V2WCN2 (Amm2, orthorhombic) ((001) in-plane biaxial strain of +4.5%) was studied in GGA-PBEsol, where its a-axis length equals 2.837 Å, its unit-cell edge length b equals 2.924 Å, its c lattice constant equals 14.08 Å, its mass density equals 9.265 g cm⁻³, its average nearest-neighbor distance equals 2.111 Å and its shortest V nearest-neighbour distance equals 2.088 Å.